Calculated properties

We ran HSE06 on r2SCAN geometries on an In atom (bonded to 5 O; 3.42 Å from the defect) at interstitial H (charge +1; as a hydroxyl; nearest metals Zn at 2.4 Å, Zn at 2.5 Å, In at 2.6 Å, In at 2.8 Å and Ga at 3.3 Å) in amorphous InGaZnO4 quenched at 3 K/ps (remark: such values missed their lab check, which had only other elements; a learned potential made the glass) and found that its quadrupole coupling C_Q of ¹¹⁵In is -199 MHz.
We ran r2SCAN+rVV10 on a freestanding (001)-oriented ZrO2 thin film 6 cation layers thick, cut from the ferroelectric orthorhombic Pca2_1 phase (polar axis c, with 2 × (OH⁻ added on the positive face and H⁺ added on the negative face) per 27 Å² cell, faces named by its polarization as cut) (remark: not checked against measurements; the film left that phase as it relaxed, and what it became depends on the search) and found that its change from the bulk in the spacing between cation layers 1 and 2 (counted from the polarization's positive face) is 3.8 %, its change from the bulk in the spacing between cation layers 2 and 3 (counted from the polarization's positive face) is 3.2 %, its change from the bulk in the spacing between cation layers 3 and 4 (counted from the polarization's positive face) is 3.3 %, its change from the bulk in the spacing between cation layers 4 and 5 (counted from the polarization's positive face) is 3.2 % and its change from the bulk in the spacing between cation layers 5 and 6 (counted from the polarization's positive face) is 3.8 %.
When a Ga atom (bonded to 5 O; 2.39 Å from the defect) at an O vacancy holding two H (charge +2; as one H on metal and a hydroxyl; the missing O was bonded to 1 In and 3 Ga; nearest metals Ga at 1.9 Å, Ga at 2.2 Å, Ga at 2.3 Å, In at 2.5 Å and Ga at 3.6 Å) in amorphous ternary oxide containing indium and gallium in a mole ratio of 1 to 5 is calculated with r2SCAN (remark: such values missed their lab check; a learned potential made the glass), the quadrupole coupling C_Q of ⁷¹Ga is -29.5 MHz and the field-gradient asymmetry η is 0.59.
When polar orthorhombic (Pca21) Hf0.5Zr0.5O2 with Si on 6.25% of the cation sites (clamped to the polar phase's (001) plane at -1% biaxial strain, in its own lowest orientation, one quasi-random Hf15Zr15Si2O64 cell) is calculated with r2SCAN+rVV10 (remark: not checked against measurements), the shortest edge of the pseudocubic cell is 4.973 Å, the middle edge of the pseudocubic cell is 5.044 Å and the longest edge of the pseudocubic cell is 5.241 Å.
When the reaction [C6H5S]* + MoCl5 → Cl* + [C6H5S]MoCl4 at a full inhibitor layer of benzenethiol (bound by PhSH + NH2* → C6H5S* + NH3; 3.4 per nm²), less one molecule per cell, on amorphous Si3N4 surface with 4.3 NH2 nm⁻² and 4.3 NH nm⁻² (1.16 nm² periodic slab, gas held at 10 Pa) is calculated with transition-state theory on HSE06-D3(BJ)//r2SCAN+rVV10 (remark: not checked against measurements; from a constrained structure, not a true saddle; its edge-sharing tetrahedra may be unusually reactive; its electronic state is in doubt; one patch of a glass that a learned potential made; the slab has a lower form; with estimated vibrations), the log10 of the net rate per site in s⁻¹, ignoring competing reactions (250 °C) is -10.1, the log10 of the net rate per site in s⁻¹, ignoring competing reactions (400 °C) is -8.3 and the log10 of the net rate per site in s⁻¹, ignoring competing reactions (550 °C) is -7.1.
When the gas-phase dissociative electron attachment e⁻ + Al(OiPr)3 → Al(OiPr)2 + OiPr⁻ is calculated with PBE0-D3(BJ)//ωB97X-D3(BJ) (remark: not checked against measurements), the thermochemical threshold energy at 0 K is 3.10 eV.
We ran PBE0-D3(BJ)//ωB97X-D3(BJ) on cleavage of the SnClBr–Cl bond in gas-phase SnCl2Br (remark: not checked against measurements) and found that its bond dissociation energy at 0 K is 1.96 eV.
We ran PBEsol ΔSCF on r2SCAN+rVV10 geometries on an F atom (bonded to Si of the surface; F-surface Si 1.57 Å) of reacted NF3 (split into FNO (with O from the slab, with no bond to the surface) and 2 × F (on Si)) on dried amorphous SiO2, with strained, exposed Si and 1.4 free OH per nm² (coverage 0.69 per nm²) (remark: its lab check passed, but had no case like this; one small patch, and a learned potential made the glass; the surface is metastable, as it has a lower form; other products may be lower) and found that its core-level F 1s binding energy (from the vacuum level of the adsorbate-free surface, calibrated to one measured line) is 692.35 eV.
When the reaction Mg* + pyridine(g) → Mg(py)* (py = pyridine) at a top Mg atom (originally bonded to 5 F) on MgF2 (110) surface (in-plane supercell area: 1.58 nm2) is calculated with r2SCAN+rVV10 (remark: not checked against measurements), the reaction energy of the ligand's uptake is -1.52 eV.
We ran PBE0-D3(BJ) on the gas-phase reaction Zr(OMe)4 + H2S → Zr(OMe)3(SH) + MeOH (remark: not checked against measurements) and found that its reaction enthalpy at 298 K is 29.0 kJ/mol and its reaction entropy at 298 K and 1 bar is 26 J/(mol K).
We ran HSE06-D3(BJ)//r2SCAN+rVV10 on an inhibitor layer of benzenethiol (bound by PhSH + OH* → C6H5S* + H2O) on amorphous HfO2 with 6.7 OH per nm² (1.19 nm² cell) (remark: r2SCAN+rVV10 missed its lab check on layers' densities and losses; one patch of a glass that a learned potential made) and found that its reaction energy per added molecule (from 0 to 0.8 per nm²) is -0.56 eV, its reaction energy per added molecule (from 0.8 to 1.7 per nm²) is -0.46 eV, its reaction energy per added molecule (from 1.7 to 2.5 per nm²) is -0.40 eV and its reaction energy per added molecule (from 2.5 to 3.3 per nm²) is -0.28 eV.
We ran PBE0-D3(BJ)//ωB97X-D3(BJ) on cleavage of the Zr(OH)2–Cl bond in gas-phase ZrCl(OH)2 (remark: not checked against measurements; a ground state's spin is unsure) and found that its bond dissociation energy at 0 K is 5.40 eV.
We ran RPBE//rev-vdW-DF2 on the reaction cyclo[C(C(CH3)2)CHCHC(CH3)CHCH]* → cyclo[C(C(CH2)(CH3))CHCHC(CH3)CHCH]* + H* on Ru(0001) (remark: not checked against measurements) and found that its reaction energy (each species adsorbed separately) is -0.31 eV.
When a perfect crystal of bcc Mo (pulled normal to (310) at 0 K with the lateral lattice held and no shear, in its smallest cell, which allows no slip, tension positive) is calculated with RPBE, the normal stress (at 30% strain) is 37.3 GPa, the normal stress (at 33% strain) is 37.2 GPa and the normal stress (at 36% strain) is 37.0 GPa.
We ran HSE06 ΔSCF on a Si atom (bonded to 3 O at 1.61 to 1.64 Å and 1 C at 1.90 Å; 2.4 Å from the defect's centre; 1.2 Å into the amorphous SiO2 from the interface at the C face (000-1) of 4H-SiC) at interstitial C (charge -1; spin moment 1 μB; 1.8 Å into the amorphous SiO2 from the interface at the C face (000-1) of 4H-SiC) in a stack of 4H-SiC with SiO2 films on its polar faces (remark: atoms' shifts narrowly missed their lab check; one small model of the interface; the mean of any spin-split line; the frozen core made Si's shifts 12% too large in test molecules) and found that its core-level Si 2p binding-energy shift (relative to the same atom without the defect) is -1.17 eV.
When an antiparallel SnS2 homobilayer with the stacking sequence AbC AcB (biaxial strain of +4%, stacking sequence read from the bottom up, capital letters denote anions) is calculated with r2SCAN+rVV10 (remark: not checked against measurements), the interlayer spacing between the facing atomic planes is 2.973 Å, the electrostatic potential step (vacuum above minus below) is 17.2 mV, the interlayer shear mode of rigid layers is 21.0 cm-1, the interlayer breathing mode of rigid layers is 32.4 cm-1, the mean electrostatic potential at the upper layer's atoms minus the lower's is 16.8 mV and the electron transfer from the lower layer to the upper is -0.68 ×10¹² cm⁻².
When gaseous Mg(NH2)(NEt2) (name: amido(diethylamido)magnesium) is calculated with ωB97X-D3(BJ), the zero-point energy is 4.417 eV.
When the surface reaction Ta(N(CH3)2)3(ads) → Ta(N(CH3)2)2(ads) + N(CH3)2(ads) on Al3Ta(110) with Al termination is calculated with rev-vdW-DF2 (remark: this method missed its lab check), the activation barrier from the adsorbed reactant is 1.01 eV.
We ran r2SCAN on the 42 Zn atoms in amorphous phase of In-Ga-Zn-O with 1:3:6 cation stoichiometry (pristine structure from quench run 3) (remark: not checked against measurements; a learned potential made the glass) and found that its mean initial-state Zn 1s binding-energy shift (of the 36 bonded to 4 O, relative to the mean of all) is -0.02 eV and its mean initial-state Zn 1s binding-energy shift (of the 4 bonded to 5 O, relative to the mean of all) is 0.07 eV.
When thermal atomic layer deposition of TaSi2 from TaF5 followed by Si3H8 on the Si-terminated TaSi2(10-12) surface (doses: 10 Pa for 2 s then 100 Pa for 10 s, with 5 s purges) is calculated with a mean-field microkinetic model on optB88-vdW//rev-vdW-DF2 (worse than guessing on published processes) (remark: this model missed its lab check; some by-products' volatility is assumed; saturation is unsure, as dense layers rebuild the surface; self-limited growth; the amount may depend on the film's assumed reach), the net Si growth per cycle (300 °C) is 21 atoms/nm², the net Ta growth per cycle (300 °C) is 10 atoms/nm², the net Si growth per cycle (400 °C) is 19 atoms/nm² and the net Ta growth per cycle (400 °C) is 9.6 atoms/nm².
When Gd,Ge-codoped polar orthorhombic (Pca2_1) Hf0.5Zr0.5O2 with Gd on 6.25% and Ge on 3.12% of the cation sites and compensating vacancies on 1.56% of the O sites (fully relaxed, single Zr15Hf14Gd2GeO63 SQS) is calculated with r2SCAN+rVV10, the mean Bader charge of Gd is 2.21 e, the mean Bader charge of Hf is 2.73 e, the mean Bader charge of Zr is 2.69 e, the mean Bader charge of Ge is 2.48 e and the mean Bader charge of O is -1.35 e.
We ran HSE06-D3(BJ) on r2SCAN+rVV10 geometries on a parallel bilayer of BN in Ab Bc stacking (under a vertical pressure of 1 GPa, sites lettered from the bottom, anions in capitals) (remark: not checked against measurements) and found that its electrostatic potential step (vacuum above minus below) is 136.0 mV.
When an N vacancy near the interface of Al2O3 on GaN(0001) (6.2 Å into the GaN from interface 2, the N face, (000-1), of GaN against Al2O3, at a site bonded to 4 Ga) is calculated with HSE06 (remark: one site in one model), the net spin moment (charge state +2) is 1 μB, the shortest distance across the vacancy, Ga-Ga (charge state +2) is 3.51 Å and the largest Hirshfeld spin of one atom, on Ga (charge state +2) is 0.15 μB.
When gaseous B(GeH3)Cl (name: chloro(germyl)boron) is calculated with ωB97M-V//ωB97X-D3(BJ) (remark: not checked against measurements; a ground state's spin is unsure), the adiabatic electron affinity is 1.13 eV.